First-principles data

HfTa2Cr8Al (P3m1) / HSE03 / electronic DOS in a window of about ±0.4 eV centered on the Fermi energy: 0.557 states/eV per atom